Computed values

r2SCAN ΔSCF run on low-density a-InGaZnO4 model with ρ = 4.75 g·cm⁻³, O atom (neighbours In at 2.08 Å (which has 4 O), In at 2.10 Å (4 O), In at 2.17 Å (5 O); 2.58 Å from the defect) at an O vacancy holding one H (charge +1; as H on metal; the missing O was bonded to 2 In and 1 Ga; nearest metals Ga at 1.7 Å, In at 2.2 Å, In at 2.3 Å, Ga at 3.0 Å and Zn at 3.1 Å) (remark: not checked against measurements; a learned potential made the glass; without the cell's charged background, about 0.2 eV higher per unit of positive charge) finished: O 1s core-level binding energy shift relative to the O average in the defect-free film = -0.11 eV
HSE06 ΔSCF run on SiO2-covered Si(001) strained by 1.5% in biaxial compression, O atom (bonded to 2 Si at 1.62 to 1.66 Å with an angle of 130°; 3.3 Å from the defect's centre; 0.8 Å into the amorphous SiO2 from the interface) at a Si dangling bond (backed by three Si) (charge 0; spin moment 1 μB; 0.9 Å into the Si from the interface) in a stack (remark: atoms' shifts narrowly missed their lab check; one small model of the interface; the mean of any spin-split line) finished: O 1s CLS vs. the same atom with the defect absent = 0.01 eV
PBEsol ΔSCF on HSE06 geometries run on amorphous SiO2 capped with amorphous Al2O3, O atom (bonded to 1 H at 0.97 Å and 2 Si at 1.71 to 1.76 Å; bonded to the added H; 2.3 Å into the amorphous SiO2 from the interface) at interstitial H (charge +1; 3.3 Å into the amorphous SiO2 from the interface) in a stack (remark: atoms' shifts narrowly missed their lab check; one small model of the interface; includes this model's interface dipole) finished: O 1s chemical shift from the average binding energy in the bulk-like region of the amorphous Al2O3 in the absence of the defect = 4.28 eV, O 1s binding energy shift due to initial-state effects, relative to the line averaged over the interior of the amorphous Al2O3 before the defect is introduced = 3.34 eV, O 1s final-state shift, referenced to the mean peak position in the interior of the pristine amorphous Al2O3 = 0.94 eV
r2SCAN ΔSCF run on non-crystalline Ga-Zn oxide of metal composition Ga:Zn = 1:1, O atom (neighbours Ga at 1.79 Å (which has 4 O), Zn at 1.92 Å (4 O), Zn at 2.05 Å (5 O); 2.67 Å from the defect) at interstitial H (charge -1; as H on metal; nearest metals Ga at 1.6 Å, Zn at 1.7 Å, Zn at 2.7 Å, Ga at 2.7 Å and Ga at 3.2 Å) (remark: not checked against measurements; a learned potential made the glass; usually not the lowest form at this charge; includes a lasting rearrangement of the glass; without the cell's charged background, about 0.2 eV higher per unit of positive charge) finished: O 1s core-level binding energy shift relative to the O average in the defect-free film = -0.72 eV